Simulation summary

[DFT-r2SCAN] non-crystalline In–Ga–Zn oxide with [In]:[Ga]:[Zn] = 5:1:6, O atom (bonded to 2 In and 2 Zn; 3.99 Å from the defect) at interstitial H (charge -1; as a hydroxyl; nearest metals Ga at 2.4 Å, In at 2.5 Å, Ga at 2.5 Å, Zn at 2.6 Å and Zn at 2.6 Å) (remark: such values missed their lab check; a learned potential made the glass; it may ionize in a larger cell; metals trap two of the electrons, and in HSE06 such forms are almost never as stable as charge +1; includes a lasting rearrangement of the glass): ¹⁷O quadrupolar coupling constant C_Q = 3.56 MHz, EFG asymmetry parameter η = 0.45
[DFT-PBEsol] amorphous InGaZnO4 with 6.9 OH per nm², band of the bend of CH bonded to two C and O (mixed with the umbrella of CH3 bonded to C; 2 modes per cell) at the reacting site before the step O-AlMe(OiPr)* + H2O → O-Al(OH)(OiPr)* + CH4 (earlier: AlMe2(OiPr) monomer binds at O-H and loses Me as CH4), 1.2 nm² cell (remark: such values missed their lab check in r2SCAN+rVV10; one small patch, and a learned potential made the glass): intensity-weighted mean harmonic frequency = 1310 cm⁻¹
[DFT-HSE06] B4 ZnO, N–Cu defect pair (N_O–Cu_Zn), charge +3, spin 1/2, about Cs symmetry, nucleus: O with 4 Zn at 1.91 to 2.10 Å, 4.01 Å from the atom with the most spin (remark: may be spin-contaminated): ¹⁷O isotropic hyperfine coupling constant = 8.46 MHz, anisotropic part b of the ¹⁷O hyperfine interaction (A∥ = a_iso + 2b) = 2.46 MHz, ¹⁷O NQCC = -0.94 MHz, EFG asymmetry parameter η = 0.03, net spin within the atom's Voronoi cell = -0.013 electrons, s-orbital spin population in the atom's PAW sphere = -0.001 electrons
[optB88-vdW//rev-vdW-DF2] reaction Mo(N(CH₃)₂)4* → Mo(CH₃NCH₂)(N(CH₃)₂)3* + H* on Mo(110) precovered with 9.1 NH per nm², A = 1.75 nm² (remark: the same calculation in rev-vdW-DF2 missed its lab check on clean surfaces' barriers; the layer rearranges into a higher form than its reference, and a lower one may exist; the layer has a lower arrangement that the search missed): transition-state energy relative to the adsorbed reactant = 0.56 eV
[LDA on r2SCAN+rVV10 geometries] W/o-HfO₂/W stack in short circuit ((001)-oriented Pca2_1 film, (110)-oriented metal), 8 cation planes thick, bcc W strained to fit the film, abrupt single-domain model, polarization counted from cubic fluorite, with 1/2 O added and 1/2 H added for each outermost cation at its top interface, polarized away from the top interface (remark: not checked against measurements; includes any change in the interface's reconstruction): energy change from the stoichiometric interface relative to O₂ and H₂ at 0 K, uncorrected = -5.03 eV per OH added
[rev-vdW-DF2 on r2SCAN+rVV10 geometries] compacted amorphous SiO₂, reaction Si-O + NH3 → Si-NH2 + H-O of one molecule with one Si-O bond, one site picked for a low-lying product, d(Si–O) = 1.63 Å, ∠Si–O–Si = 138°, attacked Si bound to 4 O, leaving O to 2 Si (remark: the same calculation in r2SCAN+rVV10 missed its lab check on reaction energies; the glass is a bond-switching model; other bonds change too): reaction energy relative to the gas-phase molecule and the pristine glass (negative = exothermic) = -0.12 eV
[DFT (LDA)] tetragonal (P42/nmc) HfO2 with Ca on 6.25% of the cation sites and compensating vacancies on 3.12% of the O sites, clamped to the polar phase's (111) plane at 0% biaxial strain, in its own lowest orientation, one quasi-random Hf30Ca2O62 cell (remark: the same calculation in r2SCAN+rVV10 missed its lab check; the tetragonal cell is distorted, and is tetragonal only on average): ΔE relative to the polar Pca2_1 film = -16.0 meV per formula unit
[transition-state theory on HSE06-D3(BJ)//r2SCAN+rVV10 with a ωB97M-V cluster correction] (0001) face of β-Si₃N₄ bearing 6.0 NH₂ and 6.0 NH per 100 Å², reaction N-SiH2(NEt2)* + NH3 + NH3 → N-SiH2(NH2)* + HNEt2 + NH3 (co-reactant's ligand exchange; following N-H* + SiH2(NEt2)2 → N-SiH2(NEt2)* + HNEt2; the grafted Si is bonded to one NH of the surface), simulation cell of area 1.50 nm² (remark: r2SCAN+rVV10 missed its lab check on barriers): log10 k for the surface reaction of the adsorbed reactant (k in s⁻¹, 100 °C) = -9.6, log10 k for the surface reaction of the adsorbed reactant (k in s⁻¹, 200 °C) = -5.9, log10 k for the surface reaction of the adsorbed reactant (k in s⁻¹, 300 °C) = -3.5, log10 k for the surface reaction of the adsorbed reactant (k in s⁻¹, 400 °C) = -1.8
[rev-vdW-DF2] bond scission in Ta(CH₂)(CH₃)* to give Ta(CH₃)* and CH₂* on the N-terminated ε-TaN(101̄1) slab (remark: this method puts whole depositions too far uphill): reaction energy at infinite separation of the adsorbed species = 0.24 eV
[r2SCAN+rVV10] clean (100) surface of germanium with p(2×2) ordering of buckled dimers, surface Ge atom (bonded to 3 Ge, and to Mg of the adsorbate; 0.2 Å below the adsorbate-free surface's top heavy atom; one of 2 alike) beside the adsorbed product of the step MgCp2 → Mg(C5H5)* + C5H5*, adsorption density 0.78 nm⁻² (remark: the product may have lower forms): lower end of the Ge–Ge bond-length range = 2.49 angstrom, maximum Ge–Ge bond length = 2.53 angstrom, bond length between surface Ge and adsorbate Mg = 2.73 angstrom
[DFT-r2SCAN] Cu [Fm3̄m], Al-Co complex formed by replacing two Cu atoms with one Al and one Co, periodic simulation cell of 108 sites (remark: this method missed its lab check on indium's pairs in Cu and Ag; a lower filling of the d orbitals may be missing): binding energy (most stable structure identified, positive for attraction and negative for repulsion) = 0.036 eV
[DFT-r2SCAN] AlCo [Pm3̄m], uniaxial tension along [111] superimposed on a constant hydrostatic pressure of 8 GPa, other stress components relaxed, stress and strain relative to the hydrostatic state (remark: run without spin, though a magnetic state lies lower at the highest stress): transverse strain along [11̄0] at 30% tensile strain = -5.7 %, transverse strain along [11̄0] at 32.5% tensile strain = -6.2 %